Computed values

silver gold gallium selenide (AgAuGa$_{2}$Se$_{4}$) [Fmm2, no. 42] | PET-MAD-S 1.6 (machine-learned potential) | cell volume per atom 24.6 Å^3/atom
CuTa2O6 [Cmmm] | PBEsol | cell volume per atom 11.4 Å^3/atom